Simulation summary

Within BEEF-vdW, Ga3Ti2 (110) (P4/m) (17.6 Å thick) (remark: doubtful: it includes the strain energy of another functional's geometry) is found to have a surface energy of 1.93 J/m².
CuPt4 (100) (I4/m) (9.1 Å thick) was studied in MS-B86bl (remark: doubtful: it includes the strain energy of another functional's geometry), where its surface energy equals 2.40 J/m².
Within r2SCAN+SOC, BiInTe2 (11-20) (R3m) (13.1 Å thick) (remark: doubtful: it includes the strain energy of another functional's geometry) is found to have a surface energy of 0.24 J/m².
Al8Mo3 (100) (C2/m) (13.5 Å thick) was studied in LDA (remark: doubtful: it includes the strain energy of another functional's geometry), where its surface energy equals 2.49 J/m².
The (11-20) surface of AlB3P2As2 (P3m1) (6.7 Å film) was studied in HSE06 (remark: doubtful: it includes the strain energy of another functional's geometry), where its surface energy equals 0.63 J/m².
Ru5ZrSc4 (110) (P4/mmm) (4.5 Å thick) was studied in r2SCAN+SOC (remark: doubtful: it includes the strain energy of another functional's geometry), where its surface energy equals 2.05 J/m².
Within r2SCAN, Ir2V (101) (I41/amd) (3.7 Å thick) (remark: doubtful: it includes the strain energy of another functional's geometry) is found to have a surface energy of 3.08 J/m².
Within r2SCAN+SOC, TaCs2Br6 (110) (Fm-3m) (15.1 Å thick) (remark: doubtful: it includes the strain energy of another functional's geometry) is found to have a surface energy of 0.11 J/m².